Calculated properties

compound & space group & method & mass density [g/cm³] & cohesive energy per atom [eV/atom] \\
\hline
LiSbN2 & I-42d & r²SCAN & 4.93 & 3.48 \\